First-principles data

HSE06 ΔSCF on r2SCAN geometries predicts that an O atom (neighbours Ga at 1.82 Å (which has 4 O), Ga at 1.88 Å (5 O), Zn at 2.06 Å (5 O)) in amorphous In-Ga-Zn-O (In:Ga:Zn = 1:4:1) (defect-free, quenched sample 8) (remark: not checked against measurements; a learned potential made the glass) has an EB(O 1s) − ⟨EB(O 1s, defect-free film)⟩ of -0.24 eV. HSE06 ΔSCF on r2SCAN geometries predicts that the complex formed by aluminum substituting for germanium and an oxygen vacancy defect in hexagonal GeO2 (charge +1, atom: O with 3 Ge at 1.85 to 2.01 Å, 2.0 Å from the defect) (remark: such values missed their lab check) has an O 1s core-level shift relative to the perfect crystal of 1.70 eV. LAK ΔSCF on r2SCAN geometries predicts that an O atom (neighbours Ga at 1.83 Å (which has 4 O), Zn at 1.93 Å (5 O), In at 2.27 Å (6 O); H at 2.24 Å; 2.24 Å from the defect) at an O vacancy with one H 2.9 Å away (charge -1; as H on metal; the missing O was bonded to 2 Ga and 1 Zn; the metals nearest to the vacant site are In at 2.1 Å, In at 2.1 Å, Zn at 2.2 Å, Zn at 3.3 Å and Ga at 3.4 Å) in amorphous In-Ga-Zn oxide (In:Ga:Zn = 2:1:2) (remark: not checked against measurements; a learned potential made the glass; it may ionize in a larger cell; metals trap two of the electrons, and in HSE06 such forms are almost never as stable as charge +1; includes a lasting rearrangement of the glass; without the cell's charged background, about 0.2 eV higher per unit of positive charge) has an EB(O 1s) − ⟨EB(O 1s, defect-free film)⟩ of -0.77 eV. HSE06 ΔSCF on r2SCAN geometries gives an O atom (of a hydroxyl; neighbours In at 2.11 Å (which has 6 O), In at 2.24 Å (6 O), In at 2.40 Å (5 O); H at 1.022 Å; 1.02 Å from the defect) at interstitial H (charge -1; as a hydroxyl; nearest metals In at 2.4 Å, In at 2.5 Å, In at 2.7 Å, In at 2.9 Å and In at 2.9 Å) in amorphous In2O3 (remark: a learned potential made the glass; it may ionize in a larger cell; metals trap two of the electrons, and in HSE06 such forms are almost never as stable as charge +1; includes a lasting rearrangement of the glass; without the cell's charged background, about 0.2 eV higher per unit of positive charge) an EB(O 1s) − ⟨EB(O 1s, defect-free film)⟩ of 1.05 eV.